First-principles data

defect chalcopyrite HgGa2Se4 (space group I-4), +2% uniaxial strain along [001] | GLLB-SC | electron effective mass m*: 0.14 mₑ
Ge1 Hg1 Li2 S2 Se2 (space group Fmm2, #42), (001)-plane biaxial strain: +1% | SCAN+rVV10 | electron effective mass m*: 0.18 mₑ
tetragonal scheelite BiVO4 (space group I41/a), +1.6% biaxial strain in the (001) plane, other dimensions held | DFT-HSE06 | electron effective mass m*: 1.12 mₑ
C1 Se2 (space group R$\bar{3}$m, #166) | r²SCAN+D3(BJ) | electron effective mass m*: 1.39 mₑ